Calculated properties

According to r2SCAN+rVV10, the P$_\text{S}$ defect (site 1 of 2) in rhombohedral ordered InSe$_{0.5}$S$_{0.5}$ (R3m) (1 in 8) has a theoretical largest eigenvalue gap in the neighborhood of the Fermi level of 0.623 eV and a theoretical gap between the highest occupied and lowest unoccupied levels of 0.000 eV. According to PBE, the Sb$_\text{Te}$ defect in cubic ordered ZnTe$_{0.25}$S$_{0.75}$ (P$\bar{4}$3m) (1 in 4) has a substitution energy E$_{sub}$ of 1.95 eV. According to PBEsol, a sheet of InBiBr6 has an IP of 7.07 eV. According to PBEsol, a neutral Al vacancy (next to 12 Al) in CuAl3 (P-3m1) (36-atom cell) has an average outward movement of the atoms coordinating the defect site of -0.037 Å and a maximum host-atom displacement of 0.044 Å. According to PET-OMat-S (machine-learned potential), InVO3 (R-3) has a bulk modulus K of 17 GPa. According to r2SCAN+D3(BJ), the cubic LiAg$_2$Cd(110) surface (Fm$\bar{3}$m) (4.7 Å film) has a work function Φ of 3.83 eV. According to PBE, the orthorhombic ordered Hf$_{0.5}$Zr$_{0.5}$C(010) surface (Pmmn) (4.6 Å film) (remark: doubtful: it includes the strain energy of another functional's geometry) has a specific surface energy of 1.75 J/m2. At the r2SCAN level, the neutral V$_\text{N}$ defect (site 2 of 3) in trigonal YSc$_5$N$_6$ (P$\bar{3}$m1) (36-atom cell) shows a DOS within ~0.4 eV of E$_F$ of 0.101 states/eV per atom. According to LDA (VWN), the tetragonal CoNi(110) surface (P4/mmm) (5.2 Å film) has a total magnetic moment per atom of 1.22 μB per atom. At the HSE06 level, the (100) surface of Cd3SeTe2 (I-4m2) (9.0 Å film) shows a CBM depth below vacuum of 3.70 eV. At the LDA level, the Ni$_\text{Zn}$ defect (site 1 of 2) in trigonal MgZn$_2$O$_3$ (P3m1) (25% Ni) (remark: doubtful: the moment doesn't fit the electron count, so bands are partly filled on this k-mesh) shows a net magnetic moment of the simulation cell (spin only) of 1.802 Bohr magnetons and a largest atomic spin magnetic moment of 1.353 Bohr magnetons. According to r2SCAN, CuAgCr2Ti2S8 (Imm2) has an atomic volume of 18.3 Å³/atom. According to HSE06@PBE, the (11$\bar{2}$0) surface of trigonal ZnSiN$_2$ (zinc silicon nitride) (P3m1) (6.1 Å film) has a theoretical E$_{gap}$ of 2.75 eV. According to RPBE, the (010) surface of PtAu3 (C2/m) (8.5 Å film) has a work function Φ of 4.71 eV. According to PET-OMAD-S (machine-learned potential), the (111) surface of TaRu3 (Pm-3m) (6.7 Å film) has a specific surface energy of 2.59 J/m2. At the PBE level, SnGe2S2O4 (P1) shows an electron effective mass of 0.36 mₑ. At the PBE level, the (100) surface of orthorhombic Sn (tin) (Imma) (5.8 Å film) shows a specific surface energy of 0.31 J/m2. In experiments on Sn (phase not stated), the mean surface energy is 0.685 J/m² (at high temperature, zero creep). At the MACE-MPA-0 (machine-learned potential) level, the cubic Ni$_2$MnIn(110) surface (Fm$\bar{3}$m) (4.2 Å film) shows a specific surface energy of 1.18 J/m2. At the PBEsol level, the (11$\bar{2}$0) surface of rhombohedral AgInTe$_2$ (silver indium telluride) (R3m) (4.6 Å film) shows a CBM depth below vacuum of 3.88 eV. At the PET-OMAD-S (machine-learned potential) level, Hf2TaC3 (C2/m) shows a heat of formation of -0.96 eV atom⁻¹. At the PW91 level, SnSi7 (Cmm2) (remark: doubtful: the gap is so narrow that the bands may be crossed or inverted) shows a theoretical minimum direct band gap of 0.216 eV. According to PBE, the tetragonal GdCuAs$_2$(100) surface (P4/nmm) (5.9 Å film) (remark: doubtful) has a DOS within ~0.2 eV of E$_F$ of 0.545 states/eV per atom and a DOS spin polarization near E$_F$ of -2.19 %. According to r2SCAN, a film with its surfaces parallel to the (111) planes of TiCo$_3$ (about 8 Å thick, with Al for the outermost Co) has a work function Φ of 4.09 eV. According to r2SCAN, the monoclinic Sn$_2$PbSi(010) surface (P2$_1$/m) (4.4 Å film) has a DOS within ~0.2 eV of E$_F$ of 0.431 states/eV per atom.